DFT results

formula	case	theory	remark	energy change on reactive adsorption of the gas-phase molecule (negative if exothermic) [eV]
C2H2 adsorbed on amorphous SiO2 with 4.1 OH per nm²	coverage 0.69 per nm², reacted: 1 of its C on 1 O, 1 of its C on 1 Si, inserted into a surface bond, and in the surface 1 Si-O bond opened	ωB97M-V//r2SCAN+rVV10	the same calculation in r2SCAN+rVV10 missed its lab check; one small patch, and a learned potential made the glass; the surface is metastable, as it has a lower form; other products may be lower	-1.17
HBr adsorbed on bare AlN(10-10)	coverage 1.08 per nm², reacted: split into Br (on Al) and H (on N), 1 Br-H bond opened	ωB97M-V//r2SCAN+rVV10	not checked against measurements; other products may be lower	-3.52
O2 adsorbate on a clean RuAl(110) substrate	coverage 1.00 per nm², reacted: split into 2 × O (on Al and Ru), 1 O-O bond opened	r2SCAN+rVV10	this method missed its lab check; other products may be lower	-6.52
Zr(NMe2)4 adsorbed on Ge(100)-(2×1), with one Cl on each dimer atom	coverage 0.78 per nm², reacted: ZrC8H24N4Cl (with Cl from the surface, on Ge)	rev-vdW-DF2//r2SCAN+rVV10	not checked against measurements; other products may be lower	-1.18
CF adsorbed on H-terminated Si(100)-(2×1) with one H per dimer atom	coverage 0.85 per nm², reacted: its C on 2 Si, inserted into a surface bond, and in the surface 1 Si-Si bond opened	r2SCAN+rVV10	not checked against measurements	-3.48
SiH3(NiPr2) adsorbed on bare Ru(0001)	coverage 0.99 per nm², reacted: split into SiC6H14N (on Ru) and 3 × H (on Ru), 3 Si-H bonds opened	vdW-DF2	the same calculation in r2SCAN+rVV10 missed its lab check; other products may be lower	-2.52
SOCl2 adsorbed on OH-terminated amorphous HfO2 (6.7 OH nm⁻²)	coverage 0.84 per nm², reacted: split into SO2Cl (with O from the surface, on Hf) and Cl (on Hf), 1 S-Cl bond opened	HSE06-D3//r2SCAN+rVV10	not checked against measurements; one small patch, and a learned potential made the glass; other products may be lower	-2.10
GeCl4/anatase-TiO2(101), clean surface	coverage 0.86 per nm², reacted: split into GeCl3 (on O and Ti) and Cl (on Ti), 1 Ge-Cl bond opened	RPBE-D3//r2SCAN+rVV10	not checked against measurements; other products may be lower	-0.80
In(CH3)3/Cu(111) (clean surface)	coverage 1.14 per nm², reacted: split into InCH3 (on Cu) and 2 × CH3 (on Cu), 2 In-C bonds opened	vdW-DF2	the same calculation in r2SCAN+rVV10 missed its lab check; other products may be lower	-0.50
Si2H6 adsorbed on bare Co(0001)	coverage 1.19 per nm², reacted: split into Si2H4 (on Co) and 2 × H (on Co), 2 Si-H bonds opened	r2SCAN+rVV10	this method missed its lab check; other products may be lower	-4.08
AlMe2Cl on the (110) face of bare Mo	coverage 0.89 per nm², reacted: split into AlC2H6 (on Mo) and Cl (on Mo), 1 Al-Cl bond opened	vdW-DF2	the same calculation in r2SCAN+rVV10 missed its lab check; counts from the monomer, though the vapour can be largely dimers; other products may be lower	-1.46
F2 on amorphous Al2O3 (7.2 F per nm²)	coverage 0.90 per nm², reacted: split into 2 × F (on Al), 1 F-F bond opened	RPBE-D3//r2SCAN+rVV10	not checked against measurements; one small patch, and a learned potential made the glass; the surface is metastable, as it has a lower form; other products may be lower	-2.69
SiH2I2 adsorbed on hydroxylated wurtzite ZnO(10-10), with 3.0 terminal OH, 3.0 bridging OH and 3.0 H2O per nm²	coverage 0.75 per nm², reacted: split into SiOH3I (with OH from the surface, unbound) and I (on Zn), 1 I-Si bond opened	r2SCAN+rVV10	not checked against measurements; other products may be lower	-2.06
Si(nPr)Cl3 adsorbed on bare TiN(100)	coverage 0.86 per nm², reacted: split into SiC3H7Cl2 (on Ti) and Cl (on Ti), 1 Si-Cl bond opened	vdW-DF2	the same calculation in r2SCAN+rVV10 missed its lab check; other products may be lower	-2.31
NH3 adsorption complex on hydroxylated rutile SnO2(110) (4.7 terminal OH/nm², 4.7 bridging OH/nm²)	coverage 0.78 per nm², reacted: NH4 (with H from the surface, unbound)	ωB97M-V//r2SCAN+rVV10	not checked against measurements; depends on the slab's thickness; other products may be lower	-0.58
Si(nPr)Cl3 adsorbed on bare θ-TaN(0001), ending in Ta	coverage 1.12 per nm², reacted: split into SiC3H7 (on Ta) and 3 × Cl (on Ta), 3 Si-Cl bonds opened	rev-vdW-DF2	the same calculation in r2SCAN+rVV10 missed its lab check; the surface is metastable, as it has a lower form; other products may be lower	-6.87
trimethylgallium (TMGa) on clean Ta(110)	coverage 0.81 per nm², reacted: split into GaCH3 (on Ta) and 2 × CH3 (on Ta), 2 Ga-C bonds opened	rev-vdW-DF2	the same calculation in r2SCAN+rVV10 missed its lab check; other products may be lower	-3.41
atomic F adsorbed on GaN(0001), with H on three in four of the top Ga atoms	coverage 0.95 per nm², reacted: on 1 Ga, H2 came loose from the slab, and in the surface 2 Ga-H bonds opened and 1 H-H bond formed	rev-vdW-DF2//r2SCAN+rVV10	not checked against measurements; the slab has an unscreened polarization field; other products may be lower	-3.60
hexafluorobutadiene adsorbed on hydroxylated bixbyite Y2O3(111), with 3.1 bridging OH per nm²	coverage 0.52 per nm², reacted: split into C4F5 (on O and Y) and F (on Y), 1 C-F bond opened	r2SCAN+rVV10	not checked against measurements; other products may be lower	-4.07
trisilylamine adsorbed on Si0.5Ge0.5(100)-(2×1), with one Cl on each dimer atom	coverage 0.82 per nm², reacted: split into Si3NH8Cl (with Cl from the surface, unbound) and H (on Ge), 1 Si-H bond opened	r2SCAN+rVV10	not checked against measurements; one random arrangement of the alloy; other products may be lower	-0.83
B2H6 on hydroxylated monoclinic ZrO2(-111) with 4.5 bridging OH per nm²	coverage 0.75 per nm², reacted: 1 of its B on 1 O, 1 of its H on 1 Zr, 1 of its B on 1 Zr, rearranged, and in the adsorbate 1 B-H bond opened, and in the surface 1 Zr-O bond opened and 1 Zr-O bond formed	r2SCAN+rVV10	not checked against measurements; other products may be lower	-1.25
H2O adsorbed on β-Si3N4(0001) with 6.0 Cl and 6.0 NH per nm²	coverage 0.67 per nm², reacted: split into OH (on Si) and HCl (with Cl from the surface, unbound), 1 O-H bond opened	rev-vdW-DF2//r2SCAN+rVV10	not checked against measurements; other products may be lower	-0.47
SiCl2 adsorbate on the clean (111) surface of iridium	coverage 0.98 per nm², reacted: split into SiCl (on Ir) and Cl (on Ir), 1 Si-Cl bond opened	r2SCAN+rVV10	this method missed its lab check; other products may be lower	-4.18
NO adsorbed on H-terminated 4H-SiC(0001), with one H on each top Si atom	coverage 1.02 per nm², reacted: NOH (with H from the surface, on Si)	r2SCAN+rVV10	not checked against measurements; other products may be lower	-1.30
adsorption structure of H2S on bare, non-hydroxylated β-Ga2O3(010)	coverage 0.73 per nm², reacted: split into SH (on Ga) and H (on O), 1 S-H bond opened	ωB97M-V//r2SCAN+rVV10	not checked against measurements; the surface is metastable, as it has a lower form; other products may be lower	-2.72